{"formula": "ScZrRuFe", "sg": "F-43m", "xc": "PET-OMat-S (machine-learned potential)", "longitudinal wave velocity of the polycrystalline aggregate [km s⁻¹]": 5.454, "S-wave velocity of the polycrystalline material [km s⁻¹]": 2.851, "θ_D^el [K]": 374.8}
{"formula": "monoclinic Cu3Ga2", "sg": "C2/m", "xc": "r²SCAN", "longitudinal wave velocity of the polycrystalline aggregate [km s⁻¹]": 4.628, "S-wave velocity of the polycrystalline material [km s⁻¹]": 2.218, "θ_D^el [K]": 317.3}